{"compound": "Σ5(210) copper grain boundary with oxygen occupying interstitial position 1", "method": "r²SCAN", "excess volume [Å]": 0.703, "specific resistance [fΩ m²]": 1.255}